PET-OMat corrected by r2SCAN run on cubic MnZrF6 (Fm-3m) finished: thermal expansion anisotropy (α_max − α_min along the cell axes) from 300 K to 800 K in MD with a DFT-corrected potential = 0.0 ×10⁻⁶ K⁻¹
r2SCAN+rVV10 run on CuGa3As2Se2 (P-4m2) finished: atomic volume = 22 A^3/atom